[first-order quasi-harmonic phonons in HSE06 (with r2SCAN's k-mesh correction)] delafossite CuAlO₂ (R3̄m, No. 166): highest thermal expansion in any direction at 300 K by HSE06 = 8.1 10⁻⁶/K
[first-order quasi-harmonic phonons in HSE06 (with r2SCAN's k-mesh correction)] LiAl₂PS₂ (I4̄m2, No. 119): highest thermal expansion in any direction at 300 K by HSE06 = 14.2 10⁻⁶/K